Y7Pt2Se2(010) slab in Imm2, no. 44, t_film = 22.6 Å; HSE06 hybrid DFT; density of states within about 0.2 eV of the Fermi level 0.657 states/eV per atom
Ni2AgSn4 in R-3m; HSE06 hybrid DFT; density of states within about 0.2 eV of the Fermi level 0.273 states/eV per atom
Nb8V2Mo in C2/m, (100) surface, 7.5 Å film; DFT (PBEsol); density of states within about 0.2 eV of the Fermi level 1.343 states/eV per atom
MgCuS2 in P3m1; HSE06 hybrid DFT; density of states within about 0.2 eV of the Fermi level 0.390 states/eV per atom; mean Fermi velocity 5.010 10⁵ m/s
Hf4VC5, slab model of the (001) surface, approximately 11 Å thick, {100} in cubic notation, with silicon replacing the outermost carbon; HSE06 hybrid DFT (remark: doubtful); density of states within about 0.2 eV of the Fermi level 0.364 states/eV per atom
HfFe6Sn6(10-11) slab in P6/mmm, no. 191, t_film = 4.1 Å; mBEEF (remark: not the ground state); density of states within about 0.2 eV of the Fermi level 0.476 states/eV per atom; spin polarisation near the Fermi level -2.91 %; largest spin moment on one atom 2.850 μB
manganese aluminum(100) slab in Pmma, no. 51, t_film = 14.9 Å; DFT (PBEsol); density of states within about 0.2 eV of the Fermi level 0.712 states/eV per atom; spin polarisation near the Fermi level -37.55 %; largest spin moment on one atom 2.751 μB
RuPt8 in I4/mmm, no. 139; vdW-DF-cx; density of states within about 0.2 eV of the Fermi level 1.846 states/eV per atom